Simulation summary

| crystal | system | functional | remark | result |
|---|---|---|---|---|
| O vacancy with added N near the interface of orthorhombic HfO$_{2}$(100) on amorphous SiO$_{2}$ | 0.7 Å from interface 1, on the orthorhombic HfO$_{2}$ side | DFT-r2SCAN | one site in one model; a lower state of another sort isn't counted; not checked against measurements | detachment energy of nitrogen as a free atom, with the charge state staying at +2 2.03 eV; binding energy (positive if bound) relative to a free N atom (Fermi level at mid-gap of orthorhombic HfO2) 3.73 eV |
| O vacancy with added N near the interface of orthorhombic Hf$_{0.5}$Zr$_{0.5}$O$_{2}$(100) on amorphous Al$_{2}$O$_{3}$ | distance from interface 1 into the amorphous Al$_{2}$O$_{3}$: 0.7 Å | DFT-HSE06 | one site in one model; a lower structure may be missing; the passivant doesn't stay bonded at the defect; not checked against measurements | binding energy (positive if bound) relative to a free N atom (Fermi level at the VBM of orthorhombic Hf0.5Zr0.5O2) 5.99 eV |